First-principles data

Within HSE06+rVV10 on r²SCAN+rVV10 geometries, a single Ni atom on unsupported pristine monolayer hexagonal BN at 4% equibiaxial tensile strain (adsorption site, 72-atom periodic sheet) is found to have a highest filled level relative to the vacuum (on the atom's side) of -4.79 eV and a lowest empty level relative to the vacuum (on the atom's side) of -2.27 eV. Within harmonic transition-state theory on rev-vdW-DF2, the elementary step CH$_{3}$NCH$_{2}$CHN(CH$_{2}$)CH$_{3}$* → CH$_{3}$NCH$_{2}$CH* + CH$_{3}$NCH$_{2}$* on NiSi(111) with mixed Ni/Si termination (remark: this method missed its lab check on barriers) is found to have a log10 of the forward rate constant in s⁻¹ (200 °C) of 4.7, a log10 of the forward rate constant in s⁻¹ (300 °C) of 6.4, a log10 of the forward rate constant in s⁻¹ (400 °C) of 7.5 and a log10 of the backward rate constant in s⁻¹ (300 °C, per site at unit coverages) of -7.2. Interstitial hydrogen diffusion in cubic gold in Fm-3m (ignoring quantum-mechanical tunneling) was studied in r²SCAN + harmonic transition-state theory (remark: this method missed its lab check on activation energies), where its ratio of deuterium's diffusivity to hydrogen's (100 °C) equals 0.69, its ratio of deuterium's diffusivity to hydrogen's (400 °C) equals 0.71 and its ratio of deuterium's diffusivity to hydrogen's (800 °C) equals 0.71. Within r²SCAN ΔSCF on r²SCAN+rVV10 geometries, a C atom (bonded to O and 2 C; C-O 1.25 Å, C-C 1.39 to 1.54 Å) of intact adsorbed hexafluoroacetylacetone (enol) on non-crystalline Al$_{2}$O$_{3}$ carrying 7.2 OH per nm² of surface (θ = 0.90 nm⁻²) (remark: not checked against measurements; one small patch, and a learned potential made the glass; the surface is metastable, as it has a lower form; less sure, as electrons probably drifted into a level that the hole pulls down) is found to have a core-level C 1s binding-energy shift (relative to C bonded to O and 2 C in gaseous Hhfac, 1.23, 1.43 and 1.54 Å from its heavy neighbours) of -1.40 eV and a final-state (screening) part of the C 1s shift (relative to C bonded to O and 2 C in gaseous Hhfac, 1.23, 1.43 and 1.54 Å from its heavy neighbours) of -1.33 eV. atomic Cl on the Al/Ni-terminated NiAl(110) surface (1.4 Cl atoms/nm², most stable site) was studied in rev-vdW-DF2 (remark: this method missed its lab check on pure metals), where its adsorption energy (Cl taken from gaseous HCl minus ½ H2, negative if exothermic) equals -1.08 eV. an O vacancy close to the interface between SiO$_{2}$ and 4H-SiC(1-100) (at a depth of 4.6 Å in amorphous SiO$_{2}$ from interface 2, 2-fold coordinated by Si) was studied in DFT-HSE06 (remark: one site in one model), where its net spin moment (charge state +1) equals 1 μB, its shortest distance across the vacancy, Si-Si (charge state +1) equals 5.97 Å and its largest Hirshfeld spin of one atom, on Si (charge state +1) equals 0.69 μB. An O atom (neighbours Zn at 1.97 Å (which has 4 O), In at 2.17 Å (6 O), In at 2.17 Å (6 O), In at 2.22 Å (5 O)) in amorphous oxide of In and Zn in the atomic ratio 1:1 (sample 3, generated by quenching, no defect introduced, smeared by 1 eV, energy axis anchored to the peak position measured for ZnO) was studied in LAK with a full core hole on r²SCAN geometries (remark: such values missed their lab check; a learned potential made the glass), where its onset of the O K-edge absorption (where the cross-section reaches 0.25 Mb) equals 531.76 eV, its centroid of the O K-edge absorption (over 528 to 548 eV) equals 538.48 eV, its peak energy of the O K-edge absorption (1st of 2 peaks) equals 533.9 eV and its peak energy of the O K-edge absorption (2nd of 2 peaks) equals 539.0 eV. Within r²SCAN molecular dynamics, the recoil ejection of F from the surface of Si(100)-(2×1), with one OH and one H on each dimer, and every OH on the same side of the row, then modified (OH replaced by F: 0.8 per nm²) (kick along the outward normal to the F atom, which has 1 F-Si bond to the surface and lies 0.59 Å below the highest atom, 1.18 nm² cell at 0 K, one trajectory after a recoil of 6.737 eV) is found to have a force pulling the F back (at 6.8 fs) of 3.69 eV/Å, a force pulling the F back (at 14.87 fs) of 2.89 eV/Å, a force pulling the F back (at 23.87 fs) of 2.03 eV/Å, a force pulling the F back (at 34.37 fs) of 1.14 eV/Å, a force pulling the F back (at 49.37 fs) of 0.50 eV/Å and a force pulling the F back (at 64.37 fs) of 0.21 eV/Å. polar orthorhombic (Pca21) ZrO2 with Gd on 6.25% of the cation sites, Ga on 6.25% of the cation sites and compensating vacancies on 3.12% of the O sites (stress-free, one quasi-random Zr28Gd2Ga2O62 cell) was studied in HSE06 on r²SCAN+rVV10 geometries (remark: not checked against measurements; 4f levels left out), where its calculated band gap (counting any defect levels) equals 5.11 eV. Within G0W0 from r²SCAN + r²SCAN+rVV10 relaxation energies, a $\mathrm{B_{P}}$ center in indium phosphide (remark: not converged with the cell's size; not checked against measurements) is found to have a transition level above valence band (-1/-2) of 0.63 eV. the gas-phase dissociation PEt → P + C2H5 was studied in ωB97M-V//ωB97X-D3(BJ) (remark: not checked against measurements), where its bond dissociation energy at 0 K equals 2.64 eV. Within rev-vdW-DF2, Rh(PF$_{3}$)$_{2}$ adsorbed on the Al/Rh-terminated RhAl(110) surface (remark: this method missed its lab check) is found to have a formation energy (against Rh(s), HF(g), PH3(g) and H2(g)) of -5.35 eV. Zn substituting for Ti at the (011) twin boundary in C54 TiSi$_{2}$ (0.88 solute atoms nm⁻², cell setting with a shortest and c longest) was studied in r²SCAN + Landauer transport (remark: this method missed its lab check on pure metals' clean boundaries; may not be converged), where its specific resistance added to the clean boundary's equals 0.386 fΩ m², its specific resistance equals 1.21 fΩ m², its mean electron reflection probability equals 42.6 % and its Landauer conductance per area equals 0.3514 ×10¹⁵ S/m². Within ωB97X-D3(BJ), gaseous ICN⁺ (doublet, cation of: cyanogen iodide) is found to have a C-I distance of 1.936 Å, a C-N distance of 1.166 Å and a I-C-N angle of 180 degrees. The reaction Zr(OCH3)2* + 2 F* → Zr vacancy + ZrF2(OCH3)2(g) at a top Zr atom (originally bonded to already come out onto the surface, 6.4 Å from its site, and has 6 F) on fluorine-terminated m-ZrO$_{2}$(-111) with a F surface density of 18.0 nm⁻² (reconstructed surface, 1.33 nm² cell) was studied in r²SCAN+rVV10 (remark: not checked against measurements; includes a rearrangement of the surface; the surface has many rebuilt forms, and lower ones may exist; the surface is metastable, as it has a lower form), where its desorption energy of the etch product equals 3.37 eV. Nd-doped layered hexagonal GaN (16.7% of cation sites, layers held flat) (0 GPa, Ga$_{40}$Nd$_{8}$N$_{48}$ quasirandom supercell, single configuration) was studied in DFT-r2SCAN (remark: not checked against measurements), where its energy relative to the wurtzite phase equals 397.5 meV per formula unit. N_O in amorphous In-Ga-Zn-O (In:Ga:Zn = 2:2:1) (O site originally coordinated by three In (2.12, 2.19, 2.25 Å) and one Zn (2.13 Å)) was studied in DFT-HSE06 (remark: a learned potential made the glass; not checked against measurements, and a related check on crystals missed; a single hole may be bound too weakly; one site in one model), where its transition level below conduction band (+1/0) equals 0.51 eV, its transition level below conduction band (0/-1) equals 1.14 eV, its transition level above valence band (+1/0) equals 1.91 eV and its transition level above valence band (0/-1) equals 1.27 eV. One impact of a neutral 25 eV Ne atom on clean (111) surface of copper (snapshot at peak force on a projectile launched straight down at a 0 K slab, toward a spot 0.1 Å from the highest Cu atom, on a line 0.10 Å from a top Cu and 1.36 Å from another Cu 2.1 Å below the top) was studied in r²SCAN molecular dynamics (remark: the pseudopotentials make the closest collision's repulsion too low; one trajectory, not a mean), where its force on the projectile equals 81.3 eV/Å, its distance from the projectile to the nearest Cu atom equals 1.13 Å, its depth of the projectile (below the host's highest atom, negative above it) equals -1.04 Å and its kinetic energy of the projectile equals 0.70 eV. Within ωB97X-D3(BJ), gaseous SiCp⁻ (singlet, rearranged, anion of: (cyclopentadienyl)silicon) (remark: a ground state's spin is unsure) is found to have a shortest Si-C distance of 1.848 Å. Within DFT (LDA), polar orthorhombic ZrO$_{2}$ whose cation sites are 3.12% Al and 3.12% Y, with 1.56% of the O sites vacant to compensate (zero external stress, single Zr$_{30}$AlYO$_{63}$ SQS cell, concerted ferroelectric switching via tetragonal geometry) (remark: the same calculation in r2SCAN+rVV10 missed its lab check; real films switch at far lower fields) is found to have an intrinsic coercive field from the path's steepest slope (forward) of 9.3 MV/cm and an intrinsic coercive field from the path's steepest slope (backward) of 9.1 MV/cm. The initial uptake of HfCl4 after the inhibitor butylamine (100 Pa; a layer with a one-molecule gap in each cell wherever it stays) on bare Ru(0001) surface relative to amorphous HfO$_{2}$ with 6.7 OH nm⁻² (10 Pa precursor partial pressure) was studied in transition-state theory on r²SCAN+rVV10 (no better than guessing on published processes) (remark: this method missed its lab check on sticking probabilities; first steps on ideal surfaces, not a film's selectivity; one patch of a glass that a learned potential made; this approach missed its lab check on selectivity; uptake on Ru(0001) may be too high), where its log10 of the uptake rate on Ru(0001) over that on HfO2 (150 °C) equals 0.0. the gas-phase ligand-exchange reaction SiHCl$_{3}$ + SiH$_{2}$I$_{2}$ → SiHCl$_{2}$I + SiH$_{2}$ClI was studied in ωB97M-V//ωB97X-D3(BJ) (remark: not checked against measurements), where its activation enthalpy at 298 K (from separated reactants, singlet path) equals 164.3 kJ/mol. Within DFT-PBEsol, rock-salt MgO ((001) film at 0% biaxial strain, space group Fm-3m) (remark: not checked against measurements) is found to have a strain energy relative to the stress-free cell of 0.0 meV per formula unit and a mean in-plane stress (positive if tensile) of 0.0 GPa. Within ωB97M-V//r²SCAN+rVV10, SF$_{4}$ adsorbed on hydroxylated m-HfO$_{2}$(-111), 2.3 terminal + 2.3 bridging OH nm⁻² (coverage 0.76 per nm², reacted: split into SF3 (on O) and F (on Hf), 1 S-F bond opened) (remark: not checked against measurements; other products may be lower) is found to have a reactive adsorption energy from the gas (negative if exothermic) of -1.57 eV. Within RPBE + a wind-force scattering model, the vacancy-mediated Al self-diffusion jump in cubic lithium aluminide in Fd-3m (jump distance 2.75 Å, fractional displacement (-0.25, 0.25, 0.25)) (remark: the same calculation in r2SCAN missed its lab check; may be far off, as the crystal has few carriers) is found to have an electron-wind coefficient K, the wind's effective charge times the resistivity (negative if pushed along the electron flow) (current along the jump) of -266 μΩ cm. A Ga atom (bonded to 5 O at 1.82 to 2.14 Å) in a-In–Ga–Zn–O with cation ratio In:Ga:Zn = 1:2:1 (non-defective cell, melt-quench realization 3) was studied in LAK on r²SCAN geometries (remark: such values missed their lab check; a learned potential made the glass), where its quadrupole coupling C_Q of ⁷¹Ga equals -25.8 MHz. Within r²SCAN+rVV10, an F atom (bonded to B) of intact adsorbed BF3 on OH/4H-SiC(0001) (1 OH on every top-layer Si) (θ = 1.02 nm⁻²) (remark: an idealized termination) is found to have a bond length F-B of 1.35 Å and a height above the adsorbate-free surface's top heavy atom of 2.3 Å. Within rev-vdW-DF2//r²SCAN+rVV10, the reaction benzotriazole → C6H4N3* + H* (by C-H scission) on clean tungsten (110) surface (1.13 nm² supercell) (remark: r2SCAN+rVV10 missed its lab check on barriers) is found to have an activation barrier (from the adsorbed state) of 0.67 eV and a transition-state energy (relative to the separated reactants) of -3.07 eV. Trimethylindium adsorbed on non-crystalline SiO$_{2}$ with 4.1 surface OH groups per square nanometer (1.45 nm² surface unit cell, gas-phase pressure of 10 Pa) was studied in transition-state theory on r²SCAN+rVV10 (remark: not checked against measurements; one patch of a glass that a learned potential made; the slab has a lower form), where its log10 of the equilibrium fractional coverage by the intact molecule, ignoring reactions (250 °C) equals -6.6. Within DFT-r2SCAN, an In atom (neighbours O at 2.14, 2.14, 2.15, 2.16 and 2.18 Å; nearest metal Zn at 2.93 Å; 4.56 Å from the defect) at an O vacancy (charge +1; the missing O was bonded to 2 In and 1 Zn; nearest metals In at 2.0 Å, In at 2.1 Å, Zn at 2.3 Å, Zn at 2.9 Å and Ga at 3.6 Å) in a-In–Ga–Zn–O with cation ratio In:Ga:Zn = 2:1:2 (remark: not checked against measurements; a learned potential made the glass; it may ionize in a larger cell; this method's Ga and In couplings were 30 to 70% too small in two measured radicals; the isotropic part lacks core polarization; this form is never the stable one in HSE06) is found to have an isotropic ¹¹⁵In hyperfine coupling of 116 MHz, a principal ¹¹⁵In hyperfine value (smallest in size) of 115 MHz, a principal ¹¹⁵In hyperfine value (middle in size) of 116 MHz and a principal ¹¹⁵In hyperfine value (largest in size) of 117 MHz. Within PBE0-D3(BJ)//ωB97X-D3(BJ), the gas-phase reaction MoOF4 + Si(NH2)(OSiH3)3 → MoO(NH2)F3 + SiF(OSiH3)3 (second reactant: a molecular model of an amino group on oxide; surface modeled: silicon oxynitride) (remark: not checked against measurements) is found to have an activation enthalpy at 298 K (from separated reactants, singlet path) of -12.5 kJ/mol. Within DFT-r2SCAN, antipolar orthorhombic (Pbca) ZrO$_{2}$ where Y occupies 6.25% of the cation sites and the O sublattice has 1.56% compensating and 1.56% uncompensated vacancies (0 GPa, Zr$_{30}$Y$_{2}$O$_{62}$ quasirandom supercell, single configuration) (remark: not checked against measurements) is found to have a shortest edge of the pseudocubic cell of 5.061 Å, a middle edge of the pseudocubic cell of 5.118 Å and a longest edge of the pseudocubic cell of 5.276 Å.